First-principles data

Q: What does PBEsol give for tantalum incorporated on the hafnium sublattice in t-hafnium dioxide (1 in 8)?
A: The unit cell dimension a is 3.554 Å, the cell length c is 5.101 Å, the mean dopant-site bond length (CN = 4) is 2.009 Å and the ΔV_atom/V_atom is -0.447 %.

Task: estimate the PBE+D3(BJ) result for a free-standing 2D crystal of SnPb3I8 [P2/m, monoclinic] (1 layer).
Answer: ionisation energy 6.0 eV